PBE predicts that ScCoSi (010) in Pnma, No. 62 (4.0 Å film) has a mean distance to the nearest neighbour of 2.316 Å, a distance between the film's outermost nuclei of 2.244 Å and a shortest distance between two atoms of 2.230 Å.
PBEsol predicts that TiVO4 (100) in I-4m2, No. 119 (5.6 Å film) has a mean distance to the nearest neighbour of 1.837 Å, a distance between the film's outermost nuclei of 4.565 Å and a shortest distance between two atoms of 1.738 Å.
PBEsol gives the (11-20) surface of Co2Al in P-3m1 (5.9 Å film) a mean distance to the nearest neighbour of 2.375 Å, a distance between the film's outermost nuclei of 4.211 Å and a shortest distance between two atoms of 2.346 Å.
PBEsol gives CrSn2 (0001) in P6422, No. 181 (9.9 Å film) a mean distance to the nearest neighbour of 2.800 Å, a distance between the film's outermost nuclei of 7.699 Å and a shortest distance between two atoms of 2.738 Å.
PBE+D3(BJ) gives a two-dimensional crystal of 1T-niobium disulfide (1 layer) a mean distance to the nearest neighbour of 2.474 Å, a height between the outermost atoms of 3.098 Å and a lattice constant a of 3.341 Å.
PBEsol gives Hf2TiMoC4 (010) in C2/m, No. 12 (6.3 Å film) a mean distance to the nearest neighbour of 2.063 Å, a distance between the film's outermost nuclei of 4.707 Å and a shortest distance between two atoms of 1.981 Å.
PBE gives L10-ordered MnGa (110) (7.7 Å film) a mean distance to the nearest neighbour of 2.626 Å, a distance between the film's outermost nuclei of 6.102 Å and a shortest distance between two atoms of 2.595 Å.
PBE+D3(BJ) gives a two-dimensional crystal of HfSnS4 in C2/m, No. 12 (1 layer) a mean distance to the nearest neighbour of 2.551 Å, a height between the outermost atoms of 2.945 Å, a lattice constant a of 3.628 Å and a lattice constant b of 6.360 Å.
r2SCAN predicts that the (001) surface of CaBi2 in Cmcm (6.8 Å film) has a mean distance to the nearest neighbour of 3.236 Å, a distance between the film's outermost nuclei of 4.758 Å and a shortest distance between two atoms of 3.040 Å.
PBEsol predicts that the (010) facet of lithium metatitanate (Li2TiO3) in C2/c, No. 15 (8.6 Å film) has a mean distance to the nearest neighbour of 1.896 Å, a distance between the film's outermost nuclei of 7.644 Å and a shortest distance between two atoms of 1.782 Å.
PBEsol gives the (11-20) surface of InGaAsBi in R3m (6.6 Å film) a mean distance to the nearest neighbour of 2.565 Å, a distance between the film's outermost nuclei of 5.031 Å and a shortest distance between two atoms of 2.419 Å.
PBEsol gives a slab cut parallel to the (111) plane of Mg3Sc (about 8 Å thick, with Pt for the outermost Mg) a mean distance to the nearest neighbour of 2.735 Å, a height between the outermost atoms of 4.976 Å and a distance from a replaced site to the nearest atom of the rest of the film of 2.638 Å.